First-principles data

| Compound | Symmetry | Method | Result |
|---|---|---|---|
| Ba2InSbO | P21/m, monoclinic | r2SCAN+rVV10 | √⟨u_a²⟩ of Sb at 298 K 0.111 Å; r.m.s. amplitude of vibration of antimony parallel to the b axis at 298 K 0.099 Å; root mean square atomic displacement (Sb, ∥ c, 298 K) 0.124 Å; √⟨u_a²⟩ of O at 298 K 0.113 Å; r.m.s. amplitude of vibration of oxygen parallel to the b axis at 298 K 0.112 Å; root mean square atomic displacement (O, ∥ c, 298 K) 0.124 Å |
| KNaZnP2O7 | P21/c, monoclinic | r²SCAN | √⟨u_a²⟩ of K at 298 K 0.184 Å; r.m.s. amplitude of vibration of potassium parallel to the b axis at 298 K 0.149 Å; root mean square atomic displacement (K, ∥ c, 298 K) 0.165 Å; √⟨u_a²⟩ of Na at 298 K 0.115 Å; r.m.s. amplitude of vibration of sodium parallel to the b axis at 298 K 0.111 Å; root mean square atomic displacement (Na, ∥ c, 298 K) 0.129 Å |
| Ag2GaAlTe4 | I-4, tetragonal | r2SCAN+rVV10 | root mean square atomic displacement (Te, ∥ c, 298 K) 0.131 Å; √⟨u_⊥c²⟩ of Te at 298 K 0.122 Å |
| K2SiO2(NH2)2 | P21/c, monoclinic | r²SCAN | √⟨u_a²⟩ of K at 298 K 0.147 Å; r.m.s. amplitude of vibration of potassium parallel to the b axis at 298 K 0.133 Å; root mean square atomic displacement (K, ∥ c, 298 K) 0.125 Å; √⟨u_a²⟩ of Si at 298 K 0.111 Å; r.m.s. amplitude of vibration of silicon parallel to the b axis at 298 K 0.100 Å; root mean square atomic displacement (Si, ∥ c, 298 K) 0.098 Å |
| BaYTe2F | P4/mmm | r2SCAN+rVV10 | root mean square atomic displacement (F, ∥ c, 298 K) 0.082 Å; √⟨u_⊥c²⟩ of F at 298 K 0.165 Å |
| NiCo4VS8 | R3m, rhombohedral | r²SCAN | root mean square atomic displacement (Ni, ∥ c, 298 K) 0.074 Å; √⟨u_⊥c²⟩ of Ni at 298 K 0.069 Å; root mean square atomic displacement (Co, ∥ c, 298 K) 0.066 Å; √⟨u_⊥c²⟩ of Co at 298 K 0.066 Å; root mean square atomic displacement (V, ∥ c, 298 K) 0.063 Å; √⟨u_⊥c²⟩ of V at 298 K 0.067 Å |
| LiOsF6 | R-3, rhombohedral | r²SCAN | root mean square atomic displacement (Li, ∥ c, 298 K) 0.137 Å; √⟨u_⊥c²⟩ of Li at 298 K 0.145 Å; root mean square atomic displacement (Os, ∥ c, 298 K) 0.098 Å; √⟨u_⊥c²⟩ of Os at 298 K 0.109 Å; root mean square atomic displacement (F, ∥ c, 298 K) 0.136 Å; √⟨u_⊥c²⟩ of F at 298 K 0.141 Å |
| SrWF6 | P-1, triclinic | r2SCAN+U | √⟨u_a²⟩ of F at 298 K 0.145 Å; r.m.s. amplitude of vibration of fluorine parallel to the b axis at 298 K 0.140 Å; root mean square atomic displacement (F, ∥ c, 298 K) 0.149 Å |